r2SCAN meta-GGA gives UCoGe (P6₃/mmc) a mean interband ε2 from 800 to 2500 nm of 28.
r2SCAN meta-GGA gives CuAgZn₃ (Pnma) a volume of 14.0 Å³/atom.
r2SCAN meta-GGA predicts that Nb₅VSb₂ (P4̄m2) has an interband ε2 (0.5 eV) of 88, an interband ε2 (0.75 eV) of 57, an interband ε2 (1 eV) of 42, an interband ε2 (1.25 eV) of 43, an interband ε2 (1.5 eV) of 37 and an interband ε2 (2 eV) of 31.
r2SCAN meta-GGA gives Mn₆AlGe (P4/mmm) (remark: metallic, and in good metals electrons carry most of the heat) an electronic thermal conductivity by Wiedemann Franz at 300 K (PBEsol) of 9.4 W/(m K), a bulk over shear modulus of 1.32, a longitudinal sound speed of 5.42 km/s, a transverse sound speed of 3.33 km/s, a mean sound speed of 3.67 km/s, a Debye temperature of 458 K and a minimum lattice thermal conductivity of 1.2 W/(m K).
r2SCAN meta-GGA predicts that AgSe2 (Pa-3) has a volume of 23.1 Å³/atom.
r2SCAN meta-GGA predicts that Ru₃Sn₇ (Im3̄m) has a states at the Fermi level per eV per atom of its element (Ru 4d) of 0.46, a states at the Fermi level per eV per atom of its element (Sn 5s) of 0.061 and a states at the Fermi level per eV per atom of its element (Sn 5p) of 0.32.
r2SCAN shifted to the HSE06 gap predicts that CuCo₂FeCr₈S₁₆ (R3m) has a refractive index at long wavelengths of 3.31, an electronic permittivity of 11.0, a refractive index at 589 nm of 3.20, a birefringence at long wavelengths of 0.035, a birefringence at 589 nm of 0.415 and an onset of direct absorption at 1 per μm of 1.37 eV.
r2SCAN meta-GGA gives V₃AsN (Cmcm) an interband ε2 (0.5 eV) of 77, an interband ε2 (0.75 eV) of 50, an interband ε2 (1 eV) of 39, an interband ε2 (1.25 eV) of 31, an interband ε2 (1.5 eV) of 29 and an interband ε2 (2 eV) of 24.
r2SCAN meta-GGA predicts that sodium orthostannate (P1̄) has a shear modulus of 26.6 GPa, a Young's modulus of 68.5 GPa, a Poisson ratio of 0.29, a density of 3.42 g/cm³, a hydrostatic bulk modulus of 53.5 GPa and a universal anisotropy index of 0.27.
r2SCAN meta-GGA gives Ba₂AgGe₂Si (Fmmm) a wavelength (dip in reflectance) of 420 nm and a reflectance (dip in reflectance) of 38 %.
r2SCAN meta-GGA gives La₂TiIr₃P₄ (P4̄m2) an absorption of a small sphere in water (400 to 700 nm) of 13 μm²/μm³ and an absorption of a small sphere in water (700 to 1350 nm) of 7.0 μm²/μm³.
r2SCAN+rVV10 predicts that C14H8Br2 (C2/c) has an electron mass (normal to the bc plane) of 2.1 m_e, an electron mass (along b) of 3.3 m_e and an electron mass (along c) of 11 m_e.
r2SCAN meta-GGA predicts that Ti₂Zn₃Ga₃ (Pmmm) has a states at the Fermi level per eV per atom of its element (Ti 3d) of 0.88, a states at the Fermi level per eV per atom of its element (Zn 3d) of 0.011, a states at the Fermi level per eV per atom of its element (Ga 4s) of 0.010 and a states at the Fermi level per eV per atom of its element (Ga 4p) of 0.13.
r2SCAN shifted to the HSE06 gap predicts that AgHgPS₃ (Cc) has a theoretical onset above band gap of 0.42 eV, an onset of direct absorption at 10 per μm of 2.69 eV, a direct absorption at 589 nm of 0.00 per μm and an efficiency of an ideal solar cell 0.5 μm thick by direct absorption of 12.2 %.
r2SCAN+U gives Sr₃MgCoO₆ (C2/c) a mean spins with what they induce (Co) of 1 μB.
r2SCAN meta-GGA predicts that SrAu₃Ga₃ (Pmmn) has a theoretical band gap with spin-orbit coupling of 0.00 eV.
r2SCAN+U predicts that CrOF (P21/c) has an energy above hull of 69 meV/atom and a density of 4.63 g/cm³.
r2SCAN meta-GGA gives Y₂Pd₃CuGa₄ (P4̄m2) a unscreened plasma energy of free electrons of 5.36 eV, a least unscreened plasma energy over polarisations of 4.31 eV, a lowest plasmon of 13.53 eV, a plasmonic quality −ε1/ε2 at 633 nm of 1.2, a sunlight absorbed by an opaque piece of 30 % and a daylight through a 10 nm film of 43 %.
r2SCAN meta-GGA predicts that Zr2TaRu (Imm2) has an absorption of a small sphere in water (400 to 700 nm) of 11 μm²/μm³ and an absorption of a small sphere in water (700 to 1350 nm) of 3.8 μm²/μm³.
r2SCAN meta-GGA gives SrCu₃In₃ (Pmmn) a volume of 20.3 Å³/atom.
r2SCAN+rVV10 gives TlBe₂NpCl₈ (R3̄) a sizes of spin moments (with spin-orbit coupling, Np) of 3.57 μB and a net spin moment (with spin-orbit coupling) of 3.88 μB per formula unit.
r2SCAN meta-GGA gives BaPd3In (Imma) a permittivity at 633 nm (ε1) of 1.4 and a permittivity at 633 nm (ε2) of 21.
r2SCAN meta-GGA gives MnRh₄Ga₅ (P4/mmm) a states at the Fermi level per eV per atom of its element (Mn 3d) of 0.46, a states at the Fermi level per eV per atom of its element (Rh 4d) of 0.34, a states at the Fermi level per eV per atom of its element (Ga 4s) of 0.049 and a states at the Fermi level per eV per atom of its element (Ga 4p) of 0.13.
r2SCAN meta-GGA predicts that BaCa2Mg2Ga2 (R-3m) has an absorption of a small sphere in water (400 to 700 nm) of 18 μm²/μm³ and an absorption of a small sphere in water (700 to 1350 nm) of 5.4 μm²/μm³.